Calculated properties

formula & space group & system & theory & remark & result \\
\hline
2H-WSe$_{2}$ & P6$_{3}$/mmc, hexagonal & vacancy on the selenium sublattice (V$_{\mathrm{Se}}$), total spin moment of 0 μB in the 0 charge state and 1 μB in the -1 charge state & DFT (r2SCAN) & such values missed their lab check & relaxation energy in charge state 0, from the equilibrium geometry of charge state -1 0.11 eV; HR factor, q = 0, starting at the q = -1 geometry 8.0; effective mode energy in charge state 0, one-dimensional 0/-1 configuration coordinate 14 meV; relaxation energy in charge state -1, from the equilibrium geometry of charge state 0 0.10 eV; HR factor, q = -1, starting at the q = 0 geometry 7.9; effective mode energy in charge state -1, one-dimensional 0/-1 configuration coordinate 13 meV \\
amorphous SiO2 with 4.1 OH per nm² & - & surface O atom (bonded to Si, and to Ge of the adsorbate; 0.3 Å below the adsorbate-free surface's top heavy atom; one of 2 alike) beside the adsorbed product of the step O-H* + O-GeI3* → (O)2GeI2* + HI (earlier: GeI4 binds at O-H and loses I as HI), coverage 0.69 per nm² & PBEsol ΔSCF on r2SCAN+rVV10 geometries & its lab check passed, but had no case like this; one small patch, and a learned potential made the glass; the surface is metastable, as it has a lower form; the product may have lower forms & O 1s core ionization energy (relative to the vacuum level of the surface with no adsorbate, calibrated using one experimental peak) 537.86 eV; O 1s BE shift from the substrate signal -0.30 eV \\
RhH$_{2}$F$_{4}$ + SiH$_{4}$ → RhH$_{3}$F$_{3}$ + SiH$_{3}$F (gas-phase ligand exchange) & - & - & ωB97X-D3(BJ) & - & r(Si-H) for the reacting bond of reactant 2 1.48 Å; second-reactant Mayer bond order for the Si–H bond that undergoes reaction 0.96; Hirshfeld partial charge on the Si atom of the second reactant 0.29 e \\
CuCl(110) slab & - & reaction Cu* + Cl* + CH3OH(g) → Cu vacancy + Cu(OCH3)(g) + HCl(g) at a top Cu atom (originally bonded to 3 Cl), cell area 1.60 nm² & RPBE//r2SCAN+rVV10 & r2SCAN+rVV10 missed its lab check on which materials etch; the whole slab distorted, so it may not be the real surface & ΔE$_{overall}$ per atom removed 2.82 eV \\
fluorinated rutile SnO2(110), with 9.3 F per nm² & - & reaction Sn(OCH3)2* + F* + CH3OH(g) → Sn(OCH3)3* + HF(g) at a top Sn atom (originally bonded to 5 O and 1 F), 1.29 nm² cell & r2SCAN+rVV10 & not checked against measurements; a state may be metastable; sensitive to the slab's thickness; the last uptake includes an O atom's return to its site & energy of reaction for ligand uptake 1.31 eV \\
Y$_{2}$O$_{3}$ glass & - & reaction Y-O + H2 → Y-H + H-O of one molecule with one Y-O bond, single reaction site picked for a low TS: breaking bond 2.29 Å, first shell of attacked Y 6 O, first shell of leaving O 3 Y, angles to the bond at leaving atom 104° and 151° & rev-vdW-DF2 on r2SCAN+rVV10 geometries & the same calculation in r2SCAN+rVV10 missed its lab check on reaction energies; a learned potential made the glass; other bonds change too; the search is unsure in glasses with a metal; the attacked bond doesn't fully break & Δ$_{r}$E relative to the infinitely separated molecule and glass, negative if exoergic 0.12 eV \\
near-interface Sc_Hf in an a-HfO$_{2}$/a-SiO$_{2}$ stack & - & at a depth of 0.0 Å in amorphous HfO$_{2}$ from interface 2, 7-fold coordinated by O & TASK & one site in one model; involves a charge at which the stack's own anions bond to each other; the same calculation in HSE06 missed its lab check & effective correlation energy U for defect charge q = 0 -0.03 eV \\
a Ga vacancy with added H near the interface of Al2SiO5 on GaN(0001) & - & 3.5 Å into the GaN from interface 1, the Ga face, (0001), of GaN against Al2SiO5 & hybrid DFT (HSE06) & one site in one model; the defect moves or rebonds away from this site; includes a wider rearrangement of the stack; this method missed its lab check & (+2/-1) charge transition level above the VBM of GaN 1.65 eV \\
ordered Hf$_{0.5}$Zr$_{0.5}$O$_{2}$ & Pc, monoclinic & defect pair of substitutional strontium on the hafnium site and a vacancy on the oxygen sublattice (Sr$_{\mathrm{Hf}}$–V$_{\mathrm{O}}$), polar orthorhombic phase, Hf and Zr in alternate (001) planes, charge -1, spin 1/2, on the O site with 2 Hf and 1 Zr at a mean 2.11 Å, about C1 symmetry, nucleus: Hf with 6 O at 2.03 to 2.22 Å, 3.59 Å from the atom with the most spin & hybrid DFT (HSE06) & the isotropic part lacks core polarization & ¹⁷⁷Hf Fermi contact hyperfine interaction 69.0 MHz; ¹⁷⁷Hf anisotropic hyperfine parameter b (A∥ = a + 2b) 9.08 MHz \\
reactant complex of the gas-phase abstraction Rh(MeCp)(chd) + H → Rh(cyclo[CH2CHCHCHCHCH])(MeCp) + H2 & - & doublet; chd: 1,3-cyclohexadiene & ωB97M-V//ωB97X-D3(BJ) & not checked against measurements & relative enthalpy at 298 K (vs. separated reactants) -115.4 kJ mol⁻¹ \\
Al2O3 & R-3c & (10-11) surface, corundum-type structure, 15.7 Å slab, with a stepped cut in a cell of 5.13 × 8.46 Å at 95° & DFT (r2SCAN) & may be a surface state & ionization energy from the highest occupied level 7.78 eV \\
amorphous In-Ga-Zn-O (In:Ga:Zn = 3:2:1) & - & O atom (bonded to 2 In, 1 Ga and 1 Zn; 3.40 Å from the defect) at interstitial H (charge -1; as H on metal; nearest metals Ga at 1.7 Å, Zn at 1.7 Å, Ga at 2.4 Å, In at 2.9 Å and In at 2.9 Å) & DFT (r2SCAN) & not checked against measurements; a learned potential made the glass; usually not the lowest form at this charge; without the cell's charged background, about 0.2 eV higher per unit of positive charge; with the core hole its sign may differ & initial-state oxygen 1s core-electron binding energy minus its mean value in the film without defects -0.40 eV; initial-state oxygen 1s core-electron binding energy minus that of the same atom without the defect -0.09 eV \\
In-Zn-O in the amorphous phase (In:Zn at. ratio 1:5) & - & In atom (with a share of the trapped electrons; neighbours O at 2.03, 2.26, 2.27 and 2.37 Å; nearest metal Zn at 2.72 Å; 5.41 Å from the defect) at interstitial H (charge -1; as a hydroxyl; nearest metals Zn at 2.4 Å, Zn at 2.4 Å, Zn at 2.6 Å, Zn at 2.8 Å and In at 2.9 Å) & LAK on r2SCAN geometries & such values missed their lab check, which had only other elements; a learned potential made the glass; it may ionize in a larger cell; metals trap two of the electrons, and in HSE06 such forms are almost never as stable as charge +1 & indium-115 quadrupolar coupling C_Q -359 MHz; asymmetry parameter η of the electric field gradient tensor 0.33 \\
gaseous SiF3(iPr-amd) & - & name: (N,N'-diisopropylacetamidinato)trifluorosilane & r2SCAN-D4//ωB97X-D3(BJ) & not checked against measurements & vertical IP 8.24 eV; adiabatic ionisation energy 7.92 eV \\
gaseous SH(NEt2) & - & name: (diethylamido)hydridosulfur & binary-encounter-Bethe (BEB) theory on G0W0 levels//ωB97X-D3(BJ) & not checked against measurements & total ionization cross section at an incident electron energy of 10 eV 0.235 Å²; total ionization cross section at an incident electron energy of 12 eV 0.909 Å²; total ionization cross section at an incident electron energy of 15 eV 2.79 Å²; total ionization cross section at an incident electron energy of 20 eV 6.91 Å²; total ionization cross section at an incident electron energy of 30 eV 12.9 Å²; total ionization cross section at an incident electron energy of 50 eV 17.6 Å² \\
In-Ga-O in the amorphous phase (In:Ga at. ratio 1:1) & - & O atom (bonded to 3 In and 1 Ga; 3.24 Å from the defect) at an O vacancy (charge 0; the missing O was bonded to 2 In and 2 Ga; nearest metals Ga at 1.3 Å, In at 1.9 Å, In at 2.2 Å, Ga at 2.6 Å and Ga at 3.6 Å) & LAK on r2SCAN geometries & such values missed their lab check; a learned potential made the glass & C_Q(¹⁷O) 1.59 MHz \\